Calculated properties

[DLPNO-CCSD(T)/CBS//B3LYP-D4 plus ωB97M-V/SMD solvation] attack of HF(aq) that breaks the Si–N bond of SiF₃-N(SiH₃)₂ (a cluster representing silicon nitride), with 1 more explicit water and 1 M etchant, adduct-forming associative path (remark: this method missed its lab check; ωB97M-V's Si-N barriers are far below those from measured etch rates): Δ‡G at 25 °C (greatest increase from the reactants or any preceding local minimum) = 71.7 kJ mol⁻¹, log10 of the pseudo-first-order Eyring rate constant per bond in s⁻¹ at 25 °C and 1 mol/L etchant = 0.2